Computed values

[r2SCAN meta-GGA] Ti4CrPd3 [P4/mmm]: mean Cr spin magnetic moment including the spin polarization it induces = 2.95 Bohr magnetons